Simulation summary

compound	space group	system	theory	remark	result
CrB-type CoY	-	-	PBEsol+DMFT	-	maximum long-time d-shell magnetic moment in the paramagnetic phase 0.270 μ_B; max. d-shell μ_inst 1.460 μ_B; quasiparticle mass enhancement 1/Z 1.411
RhIrMn3Se8	Cm, #8	at a pressure of 4 GPa	PBEsol+DMFT	not the ground state	maximum long-time d-shell magnetic moment in the paramagnetic phase 3.577 μ_B; max. d-shell μ_inst 3.740 μ_B
pyrochlore Lu2V2O7	Fd-3m	at 4 GPa	PBEsol+DMFT	-	maximum long-time d-shell magnetic moment in the paramagnetic phase 0.983 μ_B; max. d-shell μ_inst 1.523 μ_B
FeAlSn	I4mm	-	PBEsol+DMFT	-	maximum long-time d-shell magnetic moment in the paramagnetic phase 0.869 μ_B; max. d-shell μ_inst 1.827 μ_B; quasiparticle mass enhancement 1/Z 2.832
LiAu6Mn	C2/m, #12	at the lattice parameters of MnAu6Zn	PBEsol+DMFT	-	maximum long-time d-shell magnetic moment in the paramagnetic phase 3.886 μ_B; max. d-shell μ_inst 3.966 μ_B
MnPtO2	R-3m, #166	at the lattice parameters of PtCoO2	PBEsol+DMFT	-	maximum long-time d-shell magnetic moment in the paramagnetic phase 2.787 μ_B; max. d-shell μ_inst 3.022 μ_B
MnRu2Ga	R-3m	+0.75% biaxial strain in the (10-10) plane	PBEsol+DMFT	-	maximum long-time d-shell magnetic moment in the paramagnetic phase 2.871 μ_B; max. d-shell μ_inst 3.190 μ_B
Ni5GaSe2	I4/mmm	-3% biaxial strain in the (001) plane, other dimensions held	PBEsol+DMFT	-	maximum long-time d-shell magnetic moment in the paramagnetic phase 0.070 μ_B; max. d-shell μ_inst 1.021 μ_B; quasiparticle mass enhancement 1/Z 1.374
Zn2GeVAs4	I-42m, #121	-	PBEsol+DMFT	not the ground state	maximum long-time d-shell magnetic moment in the paramagnetic phase 1.216 μ_B; max. d-shell μ_inst 2.110 μ_B; quasiparticle mass enhancement 1/Z 2.603
MgCu2-type Fe2Zr	-	at the lattice parameters of NpFe2	PBEsol+DMFT	-	maximum long-time d-shell magnetic moment in the paramagnetic phase 0.635 μ_B; max. d-shell μ_inst 1.896 μ_B; quasiparticle mass enhancement 1/Z 1.741
Mn4MgS3Se2	R3m, #160	at the lattice parameters of MgCd4S3Se2	PBEsol+DMFT	-	maximum long-time d-shell magnetic moment in the paramagnetic phase 4.842 μ_B; max. d-shell μ_inst 4.858 μ_B
Al3Cu7Ru2	I-4m2, #119	+2% equibiaxial strain in (001)	PBEsol+DMFT	-	maximum long-time d-shell magnetic moment in the paramagnetic phase 0.288 μ_B; max. d-shell μ_inst 1.462 μ_B; quasiparticle mass enhancement 1/Z 1.199